Calculated properties

1. scandium silver titanium sulfide ScAgTiS4 (Imma): HSE06 hybrid DFT calculated energy gap 0.65 eV
2. vanadium tungsten germanide VWGe4 (C2/m), (110) face, 6.1 Å thick: DFT-LDA calculated energy gap 0.00 eV